DFT results

AM05 run on tetragonal Ta2Si (ditantalum silicide) in I4/mcm, Ni_Ta, 1/16 substitution (remark: doubtful: it includes the strain energy of another functional's geometry) finished: substitutional energy = 1.19 eV